IrGa2 (space group P-62m) by rev-vdW-DF2 => formation energy from the elements -0.3 eV/atom
OSbYZn (space group P4/nmm) by HSE06 (remark: doubtful: it includes the strain energy of another functional's geometry) => formation energy from the elements -1.8 eV/atom
ErPdSn (space group P-62m) by PBEsol => formation energy from the elements -0.9 eV/atom
CdZn4Al2 (space group C2/m) by HSE06 (remark: doubtful: it includes the strain energy of another functional's geometry) => formation energy from the elements 0.1 eV/atom
Mo4Ag (space group I4/m) by PBEsol => formation energy from the elements 0.4 eV/atom
NiSnSb (space group Pmn21) by PBEsol => formation energy from the elements -0.2 eV/atom
As2Ga7P4Sb (space group R3m) by PBEsol => formation energy from the elements -0.3 eV/atom
InRbS2 (space group I4/mcm) by r2SCAN => formation energy from the elements -1.1 eV/atom